Calculated properties

With r2SCAN+rVV10, we obtain for the reaction In* + 3 HCl(g) + CH3CN(g) → In vacancy holding 3 H + InCl3(CH3CN)(g) at a top In atom (originally bonded to 5 O) on clean bixbyite In2O3(111) (in-plane supercell area: 1.78 nm2) (remark: not checked against measurements; the last uptake includes an O atom's return to its site) an overall reaction energy per atom removed of -2.28 eV.
With HSE06, we obtain for a Ga dangling bond (backed by three N) with added OH near the interface of SiO2 on the polar faces of GaN (0.7 Å into the GaN from its (0001) gallium-face interface with SiO2 (interface 1)) (remark: one site in one model; the passivant also bonds to other atoms) a net magnetic moment (spin only) in charge state 0 of 0.00 μB.
With r2SCAN on r2SCAN+rVV10 geometries, we obtain for a suspended 6-cation-layer-thick TiO2 membrane cut parallel to the (112) plane of anatase (I41/amd) (no adsorbates) (remark: not checked against measurements; these methods wrongly put other TiO2 phases below rutile) an excess energy over the rutile-type (P42/mnm) bulk crystal of 257.5 meV per cation and a total energy of the uncleaved crystal relative to that of bulk rutile (space group P42/mnm) of -42.5 meV per cation.
Calculations on the first intermediate in the aqueous cleavage of the Al-O bond of Al(OH)2(H2O)-OSi(OH)3 (a cluster model of a silicate of Al) by two HF (3 further explicit waters, etchant at 1 mol/L, its parts already together, a path on which the metal first binds the new group; at this point: with the bond whole and a new group other than water on the metal) with ωB97M-V/SMD//B3LYP-D4 yield a Wiberg bond index of the Al–O bond to the leaving group of 0.56, an IAO partial charge of the central Al of 1.57 e, an IAO charge on the leaving O of -1.07 e and an Al–F Wiberg index for the newly created bond of 0.54.
With CCSD(T)//ωB97X-D3(BJ), we obtain for the gas-phase dissociative electron attachment e⁻ + BCpCl2 → BCpCl + Cl⁻ (remark: not checked against measurements) a thermodynamic threshold (T = 0 K) of 1.58 eV.
With CCSD(T)//ωB97M-V, we obtain for the gas-phase reaction Ag(OtBu) → Ag(OH) + Me2C=CH2 (remark: not checked against measurements; a large T1 diagnostic) a Δ‡H at 298 K (one step) of 209.8 kJ/mol.
Calculations on the elementary step IrF6* + Zn* → IrF5* + ZnF* on Ir(111) with RPBE//rev-vdW-DF2 (remark: this method puts whole depositions too far uphill) yield an energy change of the surface reaction, each species adsorbed on its own of -1.28 eV.
Calculations on an O atom (bonded to 1 In, 1 Ga and 1 Zn; 1.67 Å from the defect) at interstitial H (charge -1; as a hydroxyl; nearest metals Ga at 2.4 Å, Zn at 2.6 Å, In at 2.7 Å, In at 2.7 Å and Zn at 3.0 Å) in amorphous In-Ga-Zn oxide (In:Ga:Zn = 1:3:6) with r2SCAN (remark: such values missed their lab check; a learned potential made the glass; metals trap two of the electrons, and in HSE06 such forms are almost never as stable as charge +1) yield a ¹⁷O QCC (C_Q) of -4.68 MHz and a quadrupolar asymmetry parameter η_Q of 0.63.
With PBE0-D3(BJ), we obtain for gaseous ZrCl3(NEt2) a molecular dipole of 4.12 D, a HOMO level of -7.38 eV, a calculated HOMO–LUMO gap of 5.49 eV, a ZPE of 373.8 kJ/mol, a standard absolute molar entropy, 298 K of 499 J/(mol K) and a harmonic vibrational frequency of the most intense IR band of 409 cm-1.
Calculations on the reaction MoCl5 → MoCl4* + Cl* (dissociative adsorption) on uncovered Mo(110) surface (1.12 nm² simulation cell) with RPBE//r2SCAN+rVV10 (remark: not checked against measurements) yield an energy of reaction from isolated reactants to product, at the best site identified of -5.35 eV.
With RPBE//rev-vdW-DF2, we obtain for the reaction 3 RhSi(s) + RhH(PF3)4(g) → 4/3 Rh2P(s) + 4/3 RhP2(s) + 3 SiF4(g) + 1/2 H2(g) (remark: this method missed its lab check, putting depositions too far uphill) a ΔE_rxn (electronic) of -8.40 eV, a Gibbs reaction energy at 200 °C, all gases at 1 bar each of -9.88 eV, a Gibbs reaction energy at 300 °C, all gases at 1 bar each of -10.16 eV and a Gibbs reaction energy at 400 °C, all gases at 1 bar each of -10.43 eV.
With HSE06 on r2SCAN+rVV10 geometries, we obtain for a rutile TiO2 supercell (8 formula units) with 1 Al and 1 Ta substituting for Ti atoms (lowest-energy configuration found, (110) film epitaxially strained to MoO2, space group Cm) (remark: not checked against measurements; for one orientation of the dopants) a calculated bandgap energy of 3.70 eV.
With r2SCAN, we obtain for the 180° DW on (10-10) in wurtzite-type BN (zigzag inversion domain boundary of IDB* type, (0001) biaxial strain of -2%) (remark: not checked against measurements; the path didn't fully converge) an E_a for one-step motion of the whole domain wall, per unit area of 1668.5 mJ/m².
Calculations on Mg+Si co-substituted rocksalt GaN (cation-site fractions: 4.17% Mg, 4.17% Si) (no applied stress, one SQS realization with cell contents Ga44Mg2Si2N48) with r2SCAN+rVV10 yield an average Bader charge per Ga atom of 1.76 e, an average Bader charge per Si atom of 3.10 e, an average Bader charge per Mg atom of 1.72 e and an average Bader charge per N atom of -1.81 e.
Calculations on Mn on the Si site at the Σ11 (113)[1-10] symmetric tilt grain boundary of fluorite-structured CoSi2 (1.07 solute atoms/nm²) with PBEsol (remark: not checked against measurements) yield a segregation energy from the same sort of site in bulk CoSi2 (negative if bound) at the most stable site of -0.22 eV.
With r2SCAN+rVV10, we obtain for one strontium atom on free-standing graphene with a six-atom hole (one ring) whose 6 rim atoms are replaced by nitrogen (as adsorbed) a Bader effective charge of Sr, positive for electron loss of 1.70 e and a closest Sr–N distance of 2.81 Å.